PBEsol on HSE06 geometries run on α-gallium(III) nitride, Sn_{Ga}-Mn_{Ga}, charge 0, spin 5/2, about C1 symmetry, nucleus: Ga with 4 N at 1.90 to 1.96 Å, 3.14 Å from the atom with the most spin (remark: the isotropic part lacks core polarization) finished: ⁶⁹Ga isotropic hyperfine coupling = 11.0 MHz, ⁶⁹Ga anisotropic hyperfine parameter b (A∥ = a + 2b) = 0.62 MHz